Computed values

Compound & Symmetry & Case & Theory & Remark & Result \\
\hline
Pb$_{3}$S$_{2}$Se & No. 164 & - & PET-MAD-S 1.6 (machine-learned potential) & - & volume 27.7 Å³/atom \\
Rb$_{3}$BrI$_{2}$ & No. 123 & (110) face, film 12.1 angstroms in thickness & RPBE+D3 & - & electron affinity 1.50 eV \\
LaNiZn & No. 189 & (10-10) face, film 6.2 angstroms in thickness & MACE-MPA-0 (machine-learned potential) & - & surface energy 1.03 J/m2 \\
bismuth sulfide & - & 2D sheet & LDA & - & calculated widest gap near the Fermi level 1.310 eV; calculated gap between filled and empty levels 1.310 eV \\
PbSnSe2 & R-3m & (11-20) surface, 8.7 Å film & HSE06 & - & calculated band gap 1.44 eV \\
In$_{2}$GaP$_{3}$ & No. 44 & (010) face, film 6.1 angstroms in thickness & PBEsol & - & electron affinity 4.52 eV \\
Zr$_{2}$Co$_{2}$PSb & No. 160 & neutral Sb monovacancy, 24-atom simulation cell & PBEsol & - & calculated widest gap near the Fermi level 0.241 eV; calculated gap between filled and empty levels 0.000 eV \\
ordered W$_{0.5}$Mo$_{0.5}$B$_{2}$ & No. 160 & - & MS2 & doubtful: it includes the strain energy of another functional's geometry & formation energy -0.33 eV/atom \\